- O-substituted β-Si3N4(10-10) (initially bare, 2 N → 3 O per site, 6.0 sites/nm²), cell area 1.32 nm²: r2SCAN+rVV10 (remark: from a provisional projection; the slab may be too thin) mean ICOHP of the intact back bonds to N before the modification (surface Si bonded to 1 O of the added atoms) -7.85 eV, mean ICOHP of the intact back bonds to N after the modification (surface Si bonded to 1 O of the added atoms) -8.24 eV
- initially bare AlN(10-10), after replacing 2.2 N per nm² by 3 Br each, cell area 0.93 nm²: r2SCAN+rVV10 (remark: from a provisional projection) mean ICOHP of the intact back bonds to N before the modification (surface Al bonded to 1 Br of the added atoms) -6.08 eV, mean ICOHP of the intact back bonds to N after the modification (surface Al bonded to 1 Br of the added atoms) -5.69 eV